First-principles data

## (001) BeHgO₂ surface (P2₁), against: Si
band alignment (HSE06, as a correction to r2SCAN+rVV10) results
barrier for electrons from silicon by HSE06: -0.85 eV
barrier for holes from silicon by HSE06: 2.13 eV
limiting barrier from silicon by HSE06: -0.85 eV

## (010) Ba₂PO₄I surface (Pbcm), against: Si
band alignment (HSE06, as a correction to r2SCAN+rVV10) results
barrier for electrons from silicon by HSE06: 3.06 eV
barrier for holes from silicon by HSE06: 1.11 eV
limiting barrier from silicon by HSE06: 1.11 eV